A surface Zr atom (bonded to 6 O, and to C of the adsorbate; 1.6 Å below the adsorbate-free surface's top heavy atom) beside intact adsorbed CO on hydroxylated monoclinic ZrO$_{2}$ ($\bar{1}$11) facet with 4.5 μ-OH groups per nm² (coverage 0.75 per nm²) was studied in r²SCAN ΔSCF on r²SCAN+rVV10 geometries (remark: its lab check passed, but had no case like this; its calibration, in a metal, may not carry over; less sure for a transition metal in a compound), where its Zr 3d5/2 BE (vs. E$_{vac}$ of the adsorbate-free surface, one-point calibration to experiment) equals 185.88 eV.